Computed values

r2SCAN+rVV10 gives BaY<sub>2</sub>Ag<sub>3</sub> (110) in P4/mmm, tetragonal (7.9 Å film) a calculated energy gap of 0.00 eV.